Calculated properties

Task: estimate the r²SCAN result for the (11-1) surface of Ni3O8SnZn2 (C2/m) (slab: large).
Answer: adsorption energy of H by r2SCAN -1.56 eV, adsorption energy of S by r2SCAN 0.10 eV and adsorption energy of H less that of S by r2SCAN -1.67 eV